Simulation summary

At the r2SCAN level, hexagonal GaNaSiO4 (P63, #173) shows a refractive index for light polarized perpendicular to the c axis of 1.609 and a refractive index for light polarized along the c axis of 1.591.
According to r2SCAN+rVV10, monoclinic MnRb2P2S6 (P21/c, #14) has a formation enthalpy of -0.95 eV per atom.
According to r2SCAN+U, SrNi2Fe(PO4)3 (Imma) (at 600 K) has a frequency at 50% cumulative lattice thermal conductivity of 62 cm⁻¹ and a frequency at 90% cumulative lattice thermal conductivity of 227 cm⁻¹.
At the r2SCAN+U and HSE06 level, tetragonal VZnMg6O8 (P4/mmm, #123) shows a highest longitudinal-optic (LO) polar mode frequency of 696 cm⁻¹.